DFT results

[HSE] low quartz (SiO₂), (B_{Si}–S_{O}) defect complex, q = +2, S = 1/2, approximately C1 symmetry: summed spin population Σρ(B) = 0.00 electrons, summed spin population Σρ(O) = 0.28 electrons, summed spin population Σρ(S) = 0.72 electrons, summed spin population Σρ(Si) = 0.00 electrons
[DD-PBE0 on HSE06 geometries] c-BN, (C_{N}–C_{N}) defect complex, q = -1, S = 1/2, approximately C_2v symmetry: summed spin population Σρ(B) = 0.28 electrons, summed spin population Σρ(C) = 0.50 electrons, summed spin population Σρ(N) = 0.22 electrons